Within EAM (force field), hexagonal Al1 Au1 Ti1 [P-6m2] (remark: doubtful: it relaxed to a cell whose proportions differ from the given one's by over 8%) is found to have a bulk elastic modulus of 101 GPa.